Simulation summary

At the DFT (PBEsol) level, tetragonal Ir8V (I4/mmm, No. 139) shows a DOS within ~0.2 eV of E_F of 0.837 states/eV per atom, a Hill shear modulus of 230.8 GPa, an isotropic Young's modulus in the Voigt–Reuss–Hill (VRH) scheme of 573.5 GPa, an elastic stiffness constant C11 of 701.4 GPa, an elastic stiffness constant C12 of 150.2 GPa and an elastic stiffness constant C13 of 259.4 GPa.

According to r2SCAN meta-GGA, a trigonal Ti4CP2N(11-20) slab (P-3m1, No. 164) (4.7 Å slab) has a DOS within ~0.2 eV of E_F of 0.461 states/eV per atom.

At the r2SCAN meta-GGA level, hexagonal Y3CBi (P63/mmc, No. 194) shows a DOS within ~0.2 eV of E_F of 0.981 states/eV per atom.

According to r2SCAN meta-GGA, a rock-salt AmP(110) slab (10.0 Å slab) has a DOS within ~0.2 eV of E_F of 1.464 states/eV per atom, a near-E_F spin polarization of 94.68 % and a maximum spin magnetic moment on a single atom of 6.444 μ_B.

At the rev-vdW-DF2 level, a cubic NiCo3(111) slab (Pm-3m, No. 221) (8.0 Å slab) shows a DOS within ~0.2 eV of E_F of 1.096 states/eV per atom and a maximum spin magnetic moment on a single atom of 1.695 μ_B.

At the WC level, the (11-20) surface of MgB (R-3m) (9.4 Å film) (remark: doubtful) shows a DOS within ~0.2 eV of E_F of 0.331 states/eV per atom.

According to DFT (PBEsol), the (001) surface of IrCo2 (C2/m) (17.5 Å film) has a DOS within ~0.2 eV of E_F of 1.346 states/eV per atom, a near-E_F spin polarization of -2.35 % and a maximum spin magnetic moment on a single atom of 1.767 μ_B.

At the LDA+U level, a slab cut parallel to the (001) plane of Sn2Lu (film thickness ~8 Å) shows a DOS within ~0.2 eV of E_F of 0.526 states/eV per atom.

At the DFT (PBEsol) level, the (001) surface of CrPd4 (I4/m) (7.7 Å film) (remark: not the ground state) shows a DOS within ~0.2 eV of E_F of 1.261 states/eV per atom, a near-E_F spin polarization of 53.59 % and a maximum spin magnetic moment on a single atom of 3.304 μ_B.

According to rev-vdW-DF2, a slab cut parallel to the (100) plane of NiTiSi2 (around 11 Å in thickness, indices relative to the ordered structure's axes, outermost Ti exchanged for Ta) has a DOS within ~0.2 eV of E_F of 0.664 states/eV per atom.

At the r2SCAN+D3(BJ)-ATM level, monoclinic RhCu2Se4 (P2/m, No. 10) shows a DOS within ~0.2 eV of E_F of 0.430 states/eV per atom.

At the r2SCAN meta-GGA level, CaScNi2Al4 (Amm2) shows a DOS within ~0.2 eV of E_F of 0.482 states/eV per atom.

According to rev-vdW-DF2, orthorhombic NiPt2Co (Pmm2, No. 25) has a DOS within ~0.2 eV of E_F of 1.187 states/eV per atom, a ⟨v_F⟩ of 2.839 10⁵ m/s, a near-E_F spin polarization of -57.38 % and a maximum spin magnetic moment on a single atom of 1.883 μ_B.

According to PBEsol+D3(BJ), a monoclinic AlIn2(001) slab (C2/c, No. 15) (13.3 Å slab) has a DOS within ~0.2 eV of E_F of 0.470 states/eV per atom.

According to DFT (PBEsol), the (0001) surface of AmCl3 (P63/m) (8.2 Å film) (remark: doubtful) has a DOS within ~0.2 eV of E_F of 1.740 states/eV per atom and a near-E_F spin polarization of 100 %.

At the DFT (PBEsol) level, tetragonal Zn2Pd3Nb (P4/mmm, No. 123) shows a DOS within ~0.2 eV of E_F of 0.394 states/eV per atom, a Hill shear modulus of 72.88 GPa, an isotropic Young's modulus in the Voigt–Reuss–Hill (VRH) scheme of 193.0 GPa, an elastic stiffness constant C11 of 296.5 GPa, an elastic stiffness constant C12 of 100.1 GPa and an elastic stiffness constant C13 of 157.9 GPa.